r²SCAN+D3(BJ) predicts that monoclinic ordered Zn0.25Hg0.75P2 (No. 12) (-0.75% equibiaxial strain in (100)) has an electronic density of states near the Fermi level (within about 0.4 eV) of 0.166 states/eV per atom, an E_strain of 0.659 meV atom⁻¹ and a ⟨σ∥⟩ (tension positive) of -0.753 GPa.
r²SCAN+D3(BJ) predicts that monoclinic C6H6BrN (No. 11) (pressurized to 1.5 GPa) (remark: doubtful: two programs disagree under rVV10) has an average electron effective mass of 3.12 mₑ.
PBEsol predicts that triclinic BaAu2SiS3Se (No. 1) (P1 ordering, 50% unlike pairs) has an average volume per atom of 24.4 Å³/atom.
r2SCAN predicts that hexagonal Y2HfZrZn12 (No. 187) has an electronic density of states near the Fermi level (within about 0.4 eV) of 0.405 states/eV per atom.
PBEsol gives triclinic Ag4TeSe2 (No. 1) (+2% strain applied along the [100] axis) an average volume per atom of 22.2 Å³/atom.
r2SCAN gives orthorhombic Ca2TaO3 (No. 71) an electronic density of states near the Fermi level (within about 0.2 eV) of 0.397 states/eV per atom.
PET-OMat-S (machine-learned potential) predicts that SrScS2 (Imma) (C2/m order) has a bulk modulus B of 67 GPa.
SCAN+rVV10 gives monoclinic ScCoTiSi2 (No. 12) (+1% equibiaxial strain in (100)) a calculated energy gap of 0.00 eV.
HSE06 gives tetragonal Sr4Zr3O10 (No. 139) (+1% strain applied along the [100] axis) a calculated Eg^dir of 5.091 eV, an E_strain of 1.120 meV atom⁻¹ and an applied uniaxial stress (σ > 0 for tension) of 2.617 GPa.
SevenNet-0 (machine-learned potential) gives tetragonal Lu4CGa2 (No. 139) (remark: without LO-TO splitting) a highest Γ-point phonon frequency of 429 cm-1.
M11 gives hexagonal Bi2Si3O9 (No. 176) (+2.4% strain applied along the [1-100] axis) a calculated energy gap of 10.72 eV.
SevenNet-l3i5 (machine-learned potential) predicts that orthorhombic MnFePtCo (No. 44) (-2.4% strain applied along the [100] axis) has an average volume per atom of 12.0 Å³/atom.